orthorhombic FeLaSe$_3$ (Pnma, #62) was studied in DFT-PBEsol, where its density of states within about 0.4 eV of the Fermi level equals 0.824 states/eV per atom, its spin polarisation near the Fermi level equals -43.74 % and its largest spin moment on one atom equals 2.365 μB.